Relaxed structures from a DFT study of interstitial Li at the Si core of the 90° Shockley partial in SiC (F-43m)

They can include metastable forms and reference structures, such as a clean host or a free molecule. Learned potentials proposed many of the starting structures, and made any amorphous part.

The defect in the dipole's cell (C288LiSi288, charge +3), relaxed in r2SCAN:
577
Lattice="15.0888 -15.1411 0.0158 16.9147 15.1411 -0.0209 0 0 12.3218" pbc="T T T"
C 8.443 -7.887 0.014
C 13.824 -7.884 0.007
C 19.14 -7.871 0.007
Si 15.609 -7.255 0.007
Si 20.907 -7.249 0.006
C 15.645 -5.364 0.01
C 20.929 -5.381 0.011
Si 22.702 -4.781 0.025
Si 6.588 -4.727 0.005
Si 12.096 -4.735 0.014
Si 17.435 -4.734 0.008
C 22.754 -2.899 0.026
C 27.847 -2.915 0.005
C 12.205 -2.835 0.029
C 17.539 -2.846 0.007
Si 14.05 -2.203 0.019
C 2.602 -0.317 0.001
C 14.273 -0.315 0.025
Si 16.095 0.326 0.004
C 16.274 2.211 0.005
C 27.27 2.157 0.002
C 11.072 2.36 0.001
Si 18.083 2.842 -0.001
Si 12.836 2.913 0.006
C 18.152 4.731 0.003
C 23.55 4.679 0.027
C 12.867 4.769 0.01
Si 19.95 5.348 0.005
Si 25.352 5.321 0.001
Si 14.635 5.383 0.006
C 9.341 7.249 0
C 19.964 7.247 0
C 14.636 7.256 0.007
Si 11.107 7.861 0.022
Si 16.401 7.887 -0.001
Si 21.752 7.872 0.004
C 11.082 9.719 0.049
C 16.362 9.773 -0.006
C 21.724 9.778 -0.009
Si 12.829 10.359 0.005
Si 18.122 10.401 -0.013
Si 23.546 2.752 0.064
Si 24.525 -2.321 0.17
Si 10.955 0.54 0.186
C 25.059 -0.499 0.605
Si 8.78 0.531 1.143
C 26.593 -0.493 1.313
C 13.055 -12.936 1.541
Si 14.811 -12.294 1.542
C 14.74 -10.407 1.545
C 20.038 -10.377 1.532
Si 11.13 -9.81 1.549
Si 16.503 -9.768 1.543
C 11.13 -7.888 1.547
C 16.493 -7.885 1.546
C 21.779 -7.885 1.546
Si 18.262 -7.249 1.546
C 18.294 -5.37 1.547
C 7.545 -5.309 1.542
Si 20.069 -4.751 1.55
Si 9.36 -4.68 1.521
C 20.151 -2.869 1.544
C 3.811 -2.828 1.544
C 9.381 -2.723 1.479
Si 11.326 -2.165 1.546
Si 16.704 -2.206 1.548
C 22.172 -0.382 1.49
C 5.313 -0.296 1.533
C 16.931 -0.319 1.535
Si 3.421 0.349 1.518
Si 18.765 0.311 1.503
Si 30.17 0.312 1.505
C 3.267 2.229 1.52
C 18.959 2.198 1.532
C 8.458 2.332 1.451
Si 26.269 2.723 1.549
Si 20.797 2.801 1.535
Si 4.984 2.908 1.482
Si 15.431 2.854 1.547
Si 10.206 2.978 1.525
C 15.493 4.737 1.546
C 20.846 4.706 1.543
C 26.245 4.663 1.536
C 10.22 4.809 1.543
Si 6.7 5.407 1.513
Si 11.996 5.395 1.548
Si 17.277 5.367 1.543
C 22.666 7.245 1.546
C 17.288 7.256 1.541
Si 13.751 7.879 1.549
Si 19.068 7.882 1.538
C 13.715 9.752 1.549
C 19.036 9.78 1.531
Si 15.462 10.395 1.534
Si 20.81 10.409 1.529
C 15.372 12.281 1.52
Si 17.106 12.927 1.515
C 16.893 14.82 1.508
Si 7.543 -7.25 1.555
Si 12.931 -7.262 1.551
Si 23.548 -7.286 1.554
C 12.968 -5.358 1.557
C 23.543 -5.443 1.562
Si 25.293 -4.833 1.627
Si 14.777 -4.735 1.553
C 14.882 -2.839 1.56
Si 21.927 -2.271 1.556
Si 26.966 -2.328 1.553
Si 5.581 -2.194 1.551
C 11.715 -0.298 1.634
Si 13.499 0.337 1.587
C 13.639 2.222 1.551
Si 22.654 5.319 1.566
C 11.99 7.249 1.559
C 25.264 -2.993 1.716
C 24.386 2.106 1.655
Si 23.922 0.231 1.869
C 8.857 -0.243 2.936
Si 8.526 -2.137 3.046
C 29.282 -0.336 3.005
Si 21.343 0.268 3.02
Si 27.401 0.264 2.959
C 5.862 2.304 3.05
Si 7.612 2.935 3.004
C 15.722 -12.926 3.08
Si 17.461 -12.276 3.078
C 12.052 -10.423 3.086
C 17.399 -10.401 3.081
Si 13.833 -9.784 3.084
Si 19.148 -9.757 3.078
C 8.442 -7.889 3.094
C 13.825 -7.889 3.087
C 19.135 -7.891 3.083
Si 15.608 -7.257 3.086
Si 20.897 -7.269 3.084
Si 10.235 -7.242 3.085
C 15.647 -5.368 3.089
C 20.905 -5.417 3.089
C 10.254 -5.304 3.076
Si 22.671 -4.842 3.095
Si 6.641 -4.677 3.086
Si 12.081 -4.714 3.093
Si 17.435 -4.736 3.087
C 22.677 -3.018 3.091
C 27.85 -2.902 3.101
C 12.156 -2.807 3.105
C 17.537 -2.849 3.086
C 6.626 -2.706 3.074
Si 2.864 -2.211 3.079
Si 14.028 -2.196 3.1
Si 19.33 -2.223 3.081
C 2.643 -0.309 3.069
C 14.287 -0.31 3.125
C 19.546 -0.336 3.06
Si 0.816 0.326 3.06
Si 16.11 0.326 3.094
Si 10.857 0.4 3.117
Si 5.817 0.501 3.059
C 16.282 2.211 3.084
C 21.659 2.155 3.097
C 27.246 2.163 3.061
C 11.002 2.261 3.071
Si 18.09 2.841 3.077
Si 29.031 2.818 3.055
Si 12.802 2.873 3.085
C 12.845 4.743 3.089
C 18.158 4.733 3.08
C 23.546 4.678 3.127
C 7.585 4.779 3.054
Si 25.352 5.318 3.084
Si 9.347 5.412 3.079
Si 14.625 5.37 3.086
Si 19.957 5.352 3.082
C 14.63 7.247 3.087
C 9.337 7.255 3.087
C 19.975 7.259 3.078
Si 11.11 7.855 3.105
Si 16.398 7.883 3.081
Si 21.767 7.888 3.082
C 11.091 9.702 3.131
C 16.361 9.771 3.075
C 21.756 9.816 3.07
Si 12.828 10.361 3.094
Si 18.122 10.402 3.069
C 18.029 12.296 3.058
Si 14.465 12.917 3.052
Si 23.534 2.753 3.185
Si 24.358 -2.346 3.268
C 23.844 -0.513 3.732
C 22.305 -0.502 4.406
C 26.735 -0.38 4.544
Si 8.389 0.537 4.51
C 13.042 -12.938 4.615
Si 14.807 -12.298 4.618
C 14.737 -10.41 4.623
C 20.042 -10.373 4.62
Si 11.149 -9.786 4.627
Si 16.501 -9.771 4.622
C 11.14 -7.874 4.623
C 16.49 -7.888 4.625
C 21.781 -7.881 4.623
Si 12.935 -7.254 4.625
Si 18.259 -7.253 4.622
Si 23.549 -7.274 4.642
Si 7.542 -7.248 4.635
C 12.971 -5.353 4.626
C 18.289 -5.377 4.626
C 23.545 -5.426 4.648
C 7.546 -5.309 4.629
Si 20.063 -4.764 4.626
Si 9.358 -4.68 4.626
Si 14.778 -4.734 4.628
C 20.137 -2.892 4.624
C 3.823 -2.824 4.614
C 14.883 -2.842 4.63
C 9.384 -2.729 4.625
Si 21.909 -2.327 4.613
Si 26.96 -2.271 4.63
Si 5.598 -2.19 4.609
Si 16.703 -2.206 4.626
C 5.313 -0.284 4.609
C 16.935 -0.32 4.627
Si 18.745 0.315 4.607
Si 30.151 0.31 4.562
Si 3.431 0.36 4.607
C 3.274 2.234 4.602
C 13.631 2.228 4.628
C 18.948 2.204 4.62
C 8.451 2.326 4.587
Si 20.778 2.817 4.622
Si 26.34 2.803 4.634
Si 4.991 2.913 4.624
Si 10.228 2.945 4.621
Si 15.43 2.853 4.623
C 15.493 4.737 4.625
C 20.839 4.717 4.627
C 26.28 4.709 4.619
C 10.217 4.785 4.62
Si 22.647 5.332 4.648
Si 6.703 5.408 4.599
Si 11.995 5.387 4.634
Si 17.279 5.366 4.621
C 11.989 7.243 4.642
C 17.291 7.257 4.62
C 22.664 7.253 4.628
Si 13.752 7.874 4.629
Si 19.071 7.883 4.618
C 13.718 9.745 4.628
C 19.041 9.783 4.609
Si 15.464 10.398 4.614
Si 20.817 10.411 4.609
C 15.373 12.287 4.598
Si 17.11 12.929 4.595
C 16.897 14.823 4.571
Si 25.302 -4.821 4.686
C 25.279 -2.972 4.74
Si 11.284 -2.165 4.656
C 11.531 -0.264 4.701
Si 13.444 0.353 4.654
C 24.559 2.141 4.74
Si 24.989 0.258 4.953
C 7.836 -0.294 6.046
Si 21.516 0.259 6.05
Si 8.327 -2.171 6.119
C 19.633 -0.339 6.106
C 29.365 -0.339 6.117
Si 0.818 0.327 6.139
Si 27.568 0.263 6.077
C 21.691 2.156 6.139
C 5.884 2.263 6.144
Si 29.044 2.829 6.148
Si 7.587 2.964 6.14
C 7.583 4.801 6.138
C 18.041 12.302 6.137
Si 14.472 12.908 6.138
C 15.718 -12.926 6.156
Si 17.457 -12.277 6.162
C 12.056 -10.415 6.167
C 17.399 -10.397 6.159
Si 13.836 -9.78 6.166
Si 19.147 -9.737 6.157
C 8.443 -7.885 6.176
C 13.825 -7.885 6.166
C 19.14 -7.87 6.16
Si 15.609 -7.255 6.166
Si 10.24 -7.249 6.164
Si 20.907 -7.246 6.163
C 15.646 -5.365 6.168
C 20.929 -5.379 6.169
C 10.269 -5.327 6.154
Si 22.702 -4.78 6.186
Si 6.6 -4.713 6.169
Si 12.09 -4.722 6.164
Si 17.435 -4.734 6.166
C 22.754 -2.898 6.187
C 27.848 -2.914 6.166
C 6.532 -2.808 6.162
C 12.187 -2.821 6.165
C 17.54 -2.846 6.165
Si 2.883 -2.207 6.16
Si 14.037 -2.2 6.167
Si 19.341 -2.22 6.156
C 2.665 -0.31 6.152
C 14.281 -0.313 6.17
Si 16.097 0.326 6.156
Si 6.068 0.387 6.179
C 16.276 2.212 6.163
C 27.271 2.157 6.162
C 11.077 2.359 6.17
Si 18.084 2.844 6.158
Si 23.546 2.752 6.225
Si 12.838 2.913 6.173
C 18.154 4.733 6.163
C 23.55 4.68 6.188
C 12.87 4.771 6.173
Si 25.352 5.323 6.163
Si 9.349 5.408 6.161
Si 14.637 5.386 6.168
Si 19.952 5.351 6.165
C 9.342 7.251 6.164
C 14.639 7.259 6.169
C 19.968 7.252 6.161
Si 11.108 7.863 6.185
Si 16.404 7.89 6.161
Si 21.756 7.878 6.165
C 11.083 9.72 6.21
C 16.367 9.778 6.155
C 21.733 9.787 6.153
Si 12.83 10.36 6.167
Si 18.129 10.407 6.15
Si 24.525 -2.321 6.331
Si 10.926 0.522 6.317
C 25.059 -0.498 6.766
Si 8.822 0.528 7.395
C 26.593 -0.492 7.473
C 9.412 -2.735 7.626
C 13.057 -12.935 7.699
Si 14.814 -12.294 7.701
C 14.741 -10.406 7.703
C 20.031 -10.357 7.685
Si 11.131 -9.809 7.71
Si 16.505 -9.768 7.703
C 11.131 -7.887 7.707
C 16.493 -7.884 7.705
C 21.776 -7.87 7.701
Si 12.931 -7.261 7.707
Si 23.548 -7.28 7.716
Si 7.544 -7.244 7.718
Si 18.262 -7.248 7.704
C 12.968 -5.355 7.707
C 18.294 -5.369 7.706
C 23.544 -5.439 7.723
C 7.551 -5.301 7.707
Si 9.368 -4.68 7.676
Si 14.777 -4.733 7.709
Si 20.069 -4.75 7.709
C 20.15 -2.868 7.704
C 3.828 -2.817 7.708
C 14.881 -2.837 7.71
Si 21.926 -2.27 7.716
Si 26.967 -2.327 7.714
Si 5.602 -2.156 7.716
Si 11.342 -2.161 7.693
Si 16.704 -2.205 7.703
C 22.171 -0.381 7.652
C 5.331 -0.261 7.737
C 16.931 -0.318 7.692
Si 3.473 0.35 7.705
Si 13.51 0.335 7.727
Si 18.764 0.312 7.662
Si 30.177 0.313 7.659
C 3.261 2.231 7.68
C 13.649 2.222 7.711
C 18.96 2.199 7.692
C 8.452 2.332 7.65
Si 26.27 2.723 7.709
Si 20.798 2.802 7.695
Si 4.968 2.925 7.671
Si 15.434 2.855 7.707
Si 10.209 2.971 7.701
C 15.497 4.738 7.707
C 20.847 4.708 7.703
C 26.245 4.664 7.697
C 10.222 4.807 7.709
Si 22.655 5.321 7.727
Si 6.692 5.426 7.673
Si 11.997 5.394 7.713
Si 17.279 5.369 7.704
C 11.991 7.25 7.721
C 22.668 7.249 7.708
C 17.292 7.26 7.702
Si 13.752 7.88 7.71
Si 19.072 7.887 7.7
C 13.716 9.753 7.709
C 19.043 9.786 7.693
Si 15.464 10.397 7.695
Si 20.819 10.421 7.692
C 15.375 12.283 7.679
Si 17.111 12.928 7.675
C 16.905 14.822 7.656
Si 25.294 -4.831 7.788
C 11.751 -0.301 7.761
C 24.386 2.106 7.816
C 25.265 -2.991 7.877
Si 23.921 0.232 8.03
C 9.087 -0.266 9.107
Si 27.402 0.265 9.118
C 15.715 -12.926 9.239
Si 17.456 -12.28 9.242
C 12.053 -10.422 9.246
C 17.396 -10.401 9.242
Si 13.834 -9.784 9.244
Si 19.145 -9.75 9.239
C 13.825 -7.888 9.246
C 19.133 -7.884 9.244
Si 15.609 -7.257 9.246
Si 20.894 -7.263 9.244
Si 10.237 -7.243 9.246
C 15.646 -5.366 9.248
C 20.904 -5.412 9.249
C 10.258 -5.303 9.238
Si 6.647 -4.658 9.25
Si 12.089 -4.725 9.247
Si 17.435 -4.736 9.247
C 17.535 -2.848 9.246
C 6.642 -2.672 9.245
Si 2.859 -2.204 9.236
Si 19.329 -2.223 9.242
Si 8.566 -2.132 9.177
C 2.622 -0.309 9.222
C 19.543 -0.335 9.222
C 29.285 -0.336 9.161
Si 0.817 0.325 9.215
Si 21.342 0.269 9.182
C 11.02 2.247 9.232
C 16.285 2.212 9.245
C 27.247 2.163 9.221
C 5.812 2.369 9.214
Si 18.092 2.841 9.237
Si 29.033 2.818 9.215
Si 12.804 2.868 9.245
Si 7.562 2.993 9.176
C 18.16 4.734 9.241
C 7.576 4.826 9.206
Si 25.353 5.319 9.245
Si 9.344 5.419 9.241
Si 14.625 5.369 9.247
Si 19.959 5.354 9.243
C 14.63 7.247 9.248
C 9.34 7.262 9.248
C 19.977 7.262 9.239
Si 16.398 7.883 9.242
Si 21.77 7.894 9.243
C 16.36 9.77 9.235
C 21.762 9.825 9.232
Si 18.122 10.402 9.23
C 18.025 12.294 9.217
Si 14.466 12.917 9.211
C 8.443 -7.888 9.255
Si 22.671 -4.839 9.256
C 22.677 -3.016 9.252
C 27.851 -2.901 9.261
C 12.184 -2.819 9.25
Si 14.046 -2.195 9.254
C 14.29 -0.309 9.281
Si 16.111 0.327 9.252
Si 10.895 0.377 9.25
Si 5.955 0.519 9.333
C 21.659 2.156 9.258
Si 23.535 2.753 9.346
C 12.849 4.74 9.25
C 23.547 4.679 9.288
Si 11.111 7.858 9.267
C 11.093 9.705 9.292
Si 12.829 10.363 9.255
Si 24.358 -2.344 9.429
C 23.844 -0.512 9.893
Si 7.997 0.601 10.354
C 22.305 -0.501 10.567
C 26.737 -0.38 10.704
Si 30.148 0.309 10.721
C 8.425 2.354 10.707
C 16.888 14.822 10.728
C 13.04 -12.939 10.777
Si 14.804 -12.299 10.779
C 14.736 -10.41 10.785
C 20.029 -10.358 10.789
Si 11.15 -9.787 10.788
Si 16.501 -9.771 10.783
C 11.141 -7.874 10.785
C 16.49 -7.887 10.787
C 21.778 -7.871 10.786
Si 12.937 -7.256 10.787
Si 18.259 -7.252 10.786
Si 23.548 -7.271 10.802
Si 7.543 -7.248 10.795
C 12.972 -5.354 10.789
C 18.288 -5.376 10.789
C 23.545 -5.423 10.809
C 7.549 -5.305 10.791
Si 20.063 -4.764 10.788
Si 25.303 -4.82 10.846
Si 9.364 -4.684 10.791
Si 14.78 -4.734 10.79
C 20.136 -2.892 10.786
C 3.801 -2.838 10.772
C 14.886 -2.841 10.794
C 9.397 -2.737 10.798
Si 21.909 -2.327 10.775
Si 26.961 -2.27 10.791
Si 5.556 -2.156 10.769
Si 11.384 -2.219 10.815
Si 16.705 -2.205 10.789
C 5.146 -0.287 10.802
C 16.931 -0.319 10.791
Si 3.399 0.337 10.78
Si 13.455 0.347 10.82
Si 18.744 0.315 10.769
C 3.251 2.229 10.77
C 13.635 2.223 10.791
C 18.947 2.204 10.782
Si 20.778 2.817 10.783
Si 26.341 2.803 10.795
Si 4.964 2.924 10.766
Si 10.193 2.919 10.762
Si 15.432 2.851 10.784
C 15.493 4.735 10.786
C 20.84 4.717 10.788
C 26.281 4.709 10.78
C 10.215 4.773 10.775
Si 22.648 5.332 10.808
Si 6.693 5.421 10.758
Si 11.988 5.381 10.791
Si 17.278 5.364 10.782
C 11.987 7.24 10.802
C 17.289 7.254 10.781
C 22.664 7.254 10.789
Si 13.75 7.872 10.789
Si 19.069 7.88 10.779
C 13.717 9.743 10.788
C 19.035 9.776 10.77
Si 15.461 10.396 10.774
Si 20.808 10.409 10.768
C 15.369 12.285 10.758
Si 17.105 12.928 10.753
C 25.28 -2.971 10.901
C 11.572 -0.28 10.877
C 24.56 2.141 10.9
Li 9.613 -0.756 11.046
Si 24.99 0.259 11.113
C 7.816 -0.286 12.092
Si 21.516 0.259 12.211
Si 27.568 0.263 12.238
C 15.709 -12.927 12.323
Si 17.449 -12.277 12.317
C 12.056 -10.416 12.329
C 17.396 -10.397 12.325
Si 13.835 -9.78 12.328
Si 19.145 -9.738 12.321
Si 10.24 -7.251 12.328
C 10.27 -5.325 12.321
C 6.494 -2.824 12.319
Si 2.861 -2.21 12.317
Si 8.262 -2.203 12.303
Si 19.341 -2.22 12.319
C 19.632 -0.339 12.268
C 29.365 -0.339 12.28
Si 0.792 0.323 12.308
Si 6.03 0.364 12.278
C 21.69 2.156 12.3
C 5.876 2.253 12.285
Si 29.043 2.828 12.31
Si 7.579 2.963 12.256
C 7.577 4.803 12.292
Si 9.345 5.404 12.311
C 18.026 12.293 12.298
Si 14.47 12.908 12.299
